DFT results

According to r2SCAN+rVV10, C2O2Cl4 in P21/c has a m_n* at 7° to the bc-plane normal of 5.3 m₀, an electron effective mass along b of 7.0 m₀ and an effective electron mass at 7° to the c direction of 12 m₀.
According to DFT (r2SCAN), BaSc(AsO4)2 in C2/m has a free-carrier plasma frequency of 1.04 eV, an rms Fermi velocity ⟨v_F²⟩^(1/2) of 1.33 ×10⁵ m/s, a figure of merit ρ_0λ of 65.5 ×10⁻¹⁶ Ω m², a minimum unscreened plasma frequency of 0.40 eV, a largest principal value of ω_p of 1.53 eV and a resistivity–mean free path product along the best axis of 31.9 ×10⁻¹⁶ Ω m².
According to DFT (r2SCAN), BaAg2Ta2O7 in I4/mmm has a formation energy relative to the convex hull of 71 meV per atom, an E_coh of 6.06 eV per atom, a theoretical density of 8.07 g/cm³ and a formation energy E_f calculated with spin–orbit coupling (SOC) of -2.425 eV per atom.
According to DFT (r2SCAN), ordered Ba0.5Sr0.5RhIn2 in Amm2 has a volume of 25.1 Å³/atom.
According to r2SCAN+rVV10 shifted to the HSE06 gap, Sm2SeCl4 in C2/c (remark: 4f levels left out) has a direct absorption onset at α = 1 μm⁻¹ of 4.18 eV, a computed excess of the optical onset over the energy gap of 0.07 eV, a direct absorption onset at α = 10 μm⁻¹ of 4.28 eV, a coefficient of direct absorption for 589 nm light of 0.00 per μm and a η_max of an ideal 0.5 μm thick solar cell (direct transitions only) of 0.0 %.
According to r2SCAN+rVV10, C12H7N2O7Pr in Cc has a bulk elastic modulus of 36 GPa.
At the DFT (r2SCAN) level, Co2Ni4Pd3 in C2/m shows a second-order elastic constant C46 of 8.3 GPa.
At the DFT (r2SCAN) level, ScGa3 in R-3m shows a real permittivity ε′ at 633 nm of -10 and a dielectric loss factor ε″ at 633 nm wavelength of 41.